Simulation summary

With r2SCAN ΔSCF on r2SCAN+rVV10 geometries, we obtain for a Sn atom (bonded to 4 N, and to N of the surface) of intact adsorbed Sn(NMe2)4 on clean (101̄0) surface of GaN (coverage 1.01 per nm²) (remark: its lab check passed, but had no case like this; its calibration, in a metal, may not carry over) a core-level Sn 3d5/2 binding energy (from the vacuum level of the adsorbate-free surface, calibrated to one measured line) of 491.51 eV.

With rev-vdW-DF2, we obtain for the reaction HCOOH* → CHOH* + O* on Mo(321) precovered with 3.0 (CH3)3CN per nm² (1.67 nm² cell) (remark: the layer has a lower arrangement that the search missed; counts from the reactant's rearranged layer; the search may have missed a lower arrangement of the layer) a O-C distance in the transition state (breaking bond) of 1.80 Å, a magnitude of the transition state's imaginary frequency (rigid slab) of 473 cm-1, a net Bader charge on the adsorbate in the transition state of -1.27 e and a zero-point correction to the forward barrier of -0.07 eV.

Calculations on N-(trimethylsilyl)dimethylamine on clean Ag(111) (coverage 0.87 per nm², intact) with r2SCAN+rVV10 yield a shortest bond from adsorbate N to surface Ag of 2.71 Å, a largest change in Si-N bond length on adsorption of 0.045 Å and a largest change in C-N bond length on adsorption of 0.019 Å.

With PBEsol ΔSCF on r2SCAN+rVV10 geometries, we obtain for a surface Cu atom (bonded to 9 Cu, and to 2 C of the adsorbate; 0.2 Å above the adsorbate-free surface's top heavy atom) beside the adsorbed product of the step Et* → CH2=CH2* + H* (earlier: Et is adsorbed alone) on clean Cu(111) surface (coverage 1.14 per nm²) (remark: the product may have lower forms) a core-level Cu 2p3/2 binding energy (from the Fermi level, calibrated to one measured line) of 932.99 eV and a core-level Cu 2p3/2 binding-energy shift (relative to the substrate's own line) of 0.18 eV.

Calculations on the reaction OH(surface) + 1/2 F2(g) → F(surface) + 1/2 O2(g) + 1/2 H2(g) on rearranged form of hydroxylated tetragonal SrTiO3(001), SrO-ended, with OH that bridge two Sr and lattice OH, after replacing 3.3 OH per nm² by F (1.21 nm² cell) with HSE06//r2SCAN+rVV10 (remark: not checked against measurements) yield a mean reaction energy (from zero up to this coverage) of -1.08 eV.

With RPBE//rev-vdW-DF2, we obtain for *Al(CH₃)₃ → *Al(CH₃)₂ + *CH₃ on Ru(101̄5) (CH₃ precoverage 7.4 nm⁻²) (1.35 nm² cell) (remark: a bond is so stretched that an adsorbate may be little more than its pieces; the layer rearranges into a higher form than its reference, and a lower one may exist; an adsorbed state may be short-lived; the reactant is unbound in this method, so this means little) an activation barrier from the adsorbed reactant of 0.09 eV.

With HSE06 ΔSCF on r2SCAN+rVV10 geometries, we obtain for a C atom (in C2H5Zn; bonded to 3 H and C) of the adsorbed product of the step O-H* + ZnEt2 → O-ZnEt* + C2H6 on β-Si3N4(0001) with 6.0 OH and 6.0 NH per nm² (coverage 0.67 per nm²) (remark: not checked against measurements; the surface is metastable, as it has a lower form; the product may have lower forms) a core-level C 1s binding-energy shift (relative to C bonded to 3 H and C in gaseous ZnEt2) of -0.34 eV.

With transition-state theory with Eckart tunneling on ωB97M-V//ωB97X-D3(BJ), we obtain for the gas-phase ligand exchange Rh(Me-amd)(CO)2 + SiH2Cl2 → RhCl(CO)2 + SiH2ClN(C(CH3)(NCH3))(CH3) (Me-amd: N,N'-dimethylacetamidinate) (remark: not checked against measurements; a lower saddle may exist) a log10 of the rate constant in cm³ molecule⁻¹ s⁻¹ (100 °C, high-pressure limit) of -19.2, a log10 of the rate constant in cm³ molecule⁻¹ s⁻¹ (200 °C, high-pressure limit) of -18.6, a log10 of the rate constant in cm³ molecule⁻¹ s⁻¹ (300 °C, high-pressure limit) of -18.2 and a log10 of the rate constant in cm³ molecule⁻¹ s⁻¹ (400 °C, high-pressure limit) of -17.9.

Calculations on cobalt in an interstitial position in gallium antimonide with DD-RSH-CAM (remark: a lower state may be missing; a further charge may be stable; this method missed its lab check) yield a highest stable charge of 1 e and a lowest stable charge of 0.00 e.

Calculations on bilayer CaBr₂ in the CdI₂ structure, parallel, AbC BcA stacked (sites lettered from the bottom, anions in capitals) with rev-vdW-DF2 with spin-orbit coupling (remark: not checked against measurements) yield a valence band maximum relative to the vacuum above (at 0.12 of the way from Γ to K) of -7.463 eV, a share of the valence band maximum on layer 1 from the bottom of 50 %, a share of the valence band maximum on layer 2 from the bottom of 50 %, a conduction band minimum relative to the vacuum above (at M) of -2.921 eV, a share of the conduction band minimum on layer 1 from the bottom of 50 % and a share of the conduction band minimum on layer 2 from the bottom of 50 %.

With rev-vdW-DF2, we obtain for Mg in place of one Si atom 4.5 Å below the Si-terminated hexagonal MoSi2(10-11) surface a height of Mg above the clean surface's top atoms of -4.52 Å, a displacement of Mg from the lattice site of 0.02 Å, a distance from Mg to the nearest Si of 2.58 Å, a distance from Mg to the nearest Mo of 2.65 Å, a Bader charge of Mg of 1.47 e and a largest displacement of a host atom of 0.12 Å.

With DFT-HSE06, we obtain for La on Hf's site in HfO2 in Pca21 (charge 0, spin 1/2, about C1 symmetry, nucleus: Hf with 7 O at 2.02 to 2.25 Å, 2.1 Å from the atom with the most spin, mean of 2 alike) (remark: a lower, rearranged state exists; the electron may be partly the host's own) a net spin on the atom (in its Voronoi cell) of -0.012 electrons, a net s spin on the atom (in its PAW sphere) of -0.001 electrons and a net d spin on the atom (in its PAW sphere) of -0.011 electrons.

With DFT-PBEsol, we obtain for the band of the bend of SiH bonded to three Si (4 modes per cell) at the reacting site after the step Si-H* + CoCp2 → Si-C5H5* + CoH(C5H5) on hydrogen-terminated silicon (100)-(2×1) with one hydrogen atom at each end of every dimer (1.2 nm² cell) (remark: the product may have lower forms) a harmonic wavenumber (intensity-weighted mean) of 588 cm-1.

Calculations on Mg_Ti defect at a depth of 4.2 Å in Si-terminated C49-TiSi₂(021) (axes a < c < b) with RPBE on rescaled rev-vdW-DF2 geometries (remark: the same calculation in rev-vdW-DF2 missed its lab check on pure metals; the real surface would probably be partly covered by its own adatoms) yield a substitution energy (Mg taken from solid Mg, Ti returned to solid Ti) of 2.87 eV and a segregation energy (from the like site 4.5 Å deep, negative if this site is favored) of 0.06 eV.

Calculations on the reaction Ir(CH2CH)(acac)* → Ir(acac)* + CH2CH* on Ir(100) (acac: acetylacetonate) with r2SCAN+rVV10//rev-vdW-DF2 (remark: the same calculation in rev-vdW-DF2 missed its lab check) yield an activation barrier from the adsorbed reactant of 0.78 eV.

Calculations on MgCp2 adsorbed on bare TiN(100) (coverage 0.86 per nm², intact) with r2SCAN+rVV10 (remark: this method missed its lab check; partly dissociated, with a bond stretched by over 18%) yield an adsorption energy (negative if bound) of -1.07 eV.

With DFT-HSE06, we obtain for V_O with added N near the a-Al₂O₃/a-InGaZnO₄ interface (6.6 Å into the amorphous InGaZnO4 from interface 2) (remark: one site in one model; the glass itself may hold the carrier; the defect moves or rebonds away from this site; includes a wider rearrangement of the stack; an unsure charge correction; this method missed its lab check) a transition level above valence band of amorphous InGaZnO4 (+5/-1) of 2.03 eV.

With r2SCAN ΔSCF on r2SCAN+rVV10 geometries, we obtain for an O atom (in C6H15O3Ti; bonded to H and Ti; accepting an H bond from O) of the adsorbed product of the step O-Ti(OiPr)3* + H2O → O-Ti(OH)(OiPr)2* + iPrOH (earlier: Ti(OiPr)4 binds at O-H and loses OiPr as iPrOH) on amorphous InGaZnO₄ surface with OH at an areal density of 6.9 nm⁻² (coverage 0.86 per nm²) (remark: not checked against measurements; one small patch, and a learned potential made the glass; the surface is metastable, as it has a lower form; the product may have lower forms) a core-level O 1s binding-energy shift (relative to O bonded to 2 H in gaseous H2O) of -3.99 eV, an initial-state part of the O 1s shift (relative to O bonded to 2 H in gaseous H2O) of -0.54 eV and a final-state (screening) part of the O 1s shift (relative to O bonded to 2 H in gaseous H2O) of -3.45 eV.

With DFT-r2SCAN, we obtain for hafnium at the Σ5 (001) twist grain boundary in face-centered cubic rhodium (substituting on the most open Rh site, one solute atom per 0.72 nm²) (remark: this method missed its lab check) a segregation energy from a substitutional site in bulk Rh (negative if bound) of -0.43 eV.

Calculations on the reaction Sn(CO)* + 4 F* → Sn vacancy + SnF4(CO)(g) at a top Sn atom (originally bonded to 6 F) on SnF4(001) (1.65 nm² cell) with r2SCAN+rVV10 (remark: not checked against measurements; a state may be metastable) yield a desorption energy of the etch product of 3.96 eV.

Calculations on an O atom (bonded to 3 Ga; 2.66 Å from the defect) at an O vacancy holding one H (charge -1; as H on metal; the missing O was bonded to 3 Ga; nearest metals Ga at 1.7 Å, Ga at 1.9 Å, Ga at 2.1 Å, Ga at 3.1 Å and Ga at 3.3 Å) in am-Ga₂O₃ with LAK on r2SCAN geometries (remark: such values missed their lab check; a learned potential made the glass; metals trap two of the electrons; includes a lasting rearrangement of the glass) yield a quadrupole coupling C_Q of ¹⁷O of 6.17 MHz.

Calculations on an unsupported (0001) nanosheet of 6 cation layers taken from the wurtzite polymorph of ZnO (P6_3mc) (2×2 cell, with 1 × (OH⁻ added on the positive face and H⁺ added on the negative face) per 36 Å² cell) with r2SCAN+rVV10 (remark: not checked against measurements) yield a mean bond length in cation layer 1 (counted from the polarization's positive face) of 1.959 Å, a mean bond length in cation layer 2 (counted from the polarization's positive face) of 1.952 Å, a mean bond length in cation layer 3 (counted from the polarization's positive face) of 1.949 Å, a mean bond length in cation layer 4 (counted from the polarization's positive face) of 1.949 Å, a mean bond length in cation layer 5 (counted from the polarization's positive face) of 1.949 Å and a mean bond length in cation layer 6 (counted from the polarization's positive face) of 1.929 Å.

With rev-vdW-DF2, we obtain for the reaction SiH3N(CH3)2* → SiH2N(CH3)2* + H* on Co/Si-terminated CoSi(100) precovered with 0.6 iPr-dad per nm² (1.56 nm² cell, iPr-dad: 1,4-diisopropyl-1,4-diazabutadiene) (remark: this method missed its lab check on clean surfaces' barriers) an energy of the transition state relative to the gas-phase reactant of -1.93 eV.

With PBEsol on HSE06 geometries, we obtain for cobalt in an interstitial position in alpha-alumina (charge 0, spin 1/2, about C1 symmetry, nucleus: Al with 6 O at 1.89 to 1.95 Å, 2.31 Å from the atom with the most spin) (remark: this charge is never the stable one; the isotropic part lacks core polarization) an isotropic ²⁷Al hyperfine coupling a of -13.0 MHz and an axial ²⁷Al hyperfine coupling b (A∥ = a + 2b) of 1.15 MHz.

Calculations on vacancy-mediated beryllium diffusion in ScAl in No. 221 (on Sc's site, paired with a vacancy of Sc, rich limits set by the pure elements or spontaneous vacancies, ignoring other compounds) with RPBE on r2SCAN geometries (remark: the same calculation in r2SCAN missed its lab check; the whole cell distorts, so it may depend on the cell's size; may not be converged with the cell's size; an upper bound; diffusion in real samples may be far faster) yield an activation energy of diffusion with equilibrium vacancies (Sc-rich) of 2.30 eV and an activation energy of diffusion with equilibrium vacancies (Al-rich) of 1.44 eV.

Calculations on a C atom (in C6H18N3Sn; bonded to 3 H and N; one of 6 alike) of the adsorbed product of the step Si-H* + Sn(NMe2)4 → Si-Sn(NMe2)3* + HNMe2 on Si₀.₅Ge₀.₅(100)(2×1) surface with one hydrogen atom bonded to each end of every dimer (coverage 0.82 per nm²) with r2SCAN on r2SCAN+rVV10 geometries (remark: one random arrangement of the alloy; the product may have lower forms) yield a Bader charge of C (ground state) of 0.37 e, a Bader charge of C (with the core hole, counting its charge) of -0.75 e, an adsorbate's gain of Bader electrons with the core hole (which overstates the charge transfer) of 0.25 and a range of the initial-state C 1s shifts over the like atoms (highest less lowest) of 0.15 eV.

With HSE06 ΔSCF on r2SCAN+rVV10 geometries, we obtain for a surface Ti atom (bonded to 2 F and 4 O, and to O of the adsorbate; 1.5 Å below the adsorbate-free surface's top heavy atom) beside intact adsorbed HCOOH on fluorinated anatase TiO₂(101) slab with F densities of 5.2 nm⁻² (terminal) and 5.2 nm⁻² (bridging) (coverage 0.86 per nm²) (remark: its lab check passed, but had no case like this; its calibration, in a metal, may not carry over; functionals disagree widely; less sure for a transition metal in a compound) a core-level Ti 2p3/2 binding energy (from the vacuum level of the adsorbate-free surface, calibrated to one measured line) of 466.34 eV.

With DFT-r2SCAN, we obtain for an extra H atom in amorphous Cu60Zr40 (in one cell, at the highest saddle of the easiest endless path, with nearby atoms Cu 1.62, Zr 1.97, Zr 1.98, Zr 2.46 Å away) (remark: a learned potential made the glass) a Bader charge of H of -0.61 e, a rough partial volume of H of 2.9 Å³ and a largest displacement of a host atom (one of Cu) of 0.69 Å.

With DD-PBE0 + transition-state theory with r2SCAN prefactors, we obtain for H interstitial in an amorphous In-Ga mixed oxide (In:Ga = 1:5 by moles of metal) (180-atom sample no. 2) (remark: a learned potential made the glass; the activation energy is too high, to judge by measurements) a log10 of the diffusivity's Arrhenius prefactor in cm²/s (charge +1, 100 to 400 °C) of -1.8.

Calculations on a surface O atom (bonded to H and Mg, and to Si of the adsorbate; donating an H bond to O; 0.7 Å above the adsorbate-free surface's top heavy atom) beside intact adsorbed SiH2Cl2 on hydroxylated (111)-oriented MgO slab with 13.1 bridged OH groups per nm² (coverage 1.09 per nm²) with r2SCAN+rVV10 (remark: at best metastable, as a reacted form is lower; a bond of the surface opens) yield a bond length O-H of 1.00 Å, a bond length O-Mg of 2.43 Å, a bond length O-Si (to the adsorbate) of 1.70 Å and a hydrogen-bond length from H to its acceptor (donated to O) of 1.76 Å.

Calculations on the elementary step Ta(CH₃)₃Cl₂(ads) + H(ads) → Ta(CH₃)₃Cl(ads) + HCl(ads) on Si-terminated TaSi₂(101̄2) at a precoverage of 13.8 H nm⁻² (1.53 nm² cell) with optB88-vdW//rev-vdW-DF2 (remark: the same calculation in rev-vdW-DF2 missed its lab check on clean surfaces' barriers; the surface itself rearranges; the layer rearranges into a higher form than its reference, and a lower one may exist) yield an activation barrier from the separately adsorbed reactants of 2.17 eV.

Calculations on a complex of arsenic incorporated on the germanium sublattice and silicon incorporated on the germanium sublattice in rutile germanium dioxide (charge 0, spin 1/2, about C2v symmetry, nucleus: Ge with 6 O at 1.86 to 1.91 Å, 3.48 Å from the atom with the most spin, mean of 2 alike) with PBEsol on HSE06 geometries (remark: this charge is never the stable one; the isotropic part lacks core polarization) yield an isotropic ⁷³Ge hyperfine coupling a of -26.1 MHz and an axial ⁷³Ge hyperfine coupling b (A∥ = a + 2b) of -0.22 MHz.